Computed values

compound & space group & theory & result \\
\hline
NiIrGe2 & Pmc21 & r²SCAN & ΔH$_{f}$ -0.3 eV per atom \\
double perovskite strontium aluminum tantalate & Fm-3m & PBEsol & ΔH$_{f}$ -3.2 eV per atom \\
K$_{4}$Ti$_{3}$Cl$_{10}$ & P2$_{1}$/c & r2SCAN+U & volume 27 Å3/atom \\
BaCaSiO4 & P212121 & r²SCAN & mass per unit volume 4.59 g cm⁻³; E$_{hull}$ (compound itself excluded from the hull) 21 meV per atom; crystal binding energy relative to isolated atoms 6.16 eV per atom \\